crystal  symmetry  case  method  remark  formation energy from the elements [eV per atom]
VTi2Hf2N5  Imm2  -  GGA-PBEsol  -  -1.71
AlCo2La2As  P4mm  -  GGA-PBE  -  -0.60
RuSrN2  P4/nmm  -  optB88-vdW  -  -0.38
CoTiSi  Pnma  -  GGA-PBE  doubtful: it includes the strain energy of another functional's geometry  -0.80
Pt8GeSi7  Pm  -  PET-OMat-S (machine-learned potential)  -  -0.64
VW3Se6Te2  P3m1  -  MACE-MPA-0 (machine-learned potential)  doubtful: it includes the strain energy of another functional's geometry  -0.43
Mo3SSe4Te  Cm  -  GGA-PBE  doubtful: it includes the strain energy of another functional's geometry  -0.58
In3P2Sb  Imm2  -  GGA-PBE  doubtful: it includes the strain energy of another functional's geometry  -0.17
NaLiNbSe2  P3m1  -  PET-OMat-S (machine-learned potential)  -  -0.69
NiPtFe2  P2/m  -  LDA  -  -0.02
WMo2Zr3N6  P3m1  -  r²SCAN  doubtful: it includes the strain energy of another functional's geometry  -0.89
Zn5SeTe4  I-4  -  LDA  doubtful: it includes the strain energy of another functional's geometry  -0.44
ZnSiS3  -  2D slab  GGA-PBE  doubtful: it includes the strain energy of another functional's geometry  -0.40
GaMnRbF6  Imma  -  PBE+U  -  -3.03
Al2InN3  P-3m1  -  GGA-PBEsol  doubtful: it includes the strain energy of another functional's geometry  -0.75
SnFe2Si  P-6m2  -  PET-OMat-S (machine-learned potential)  -  -0.06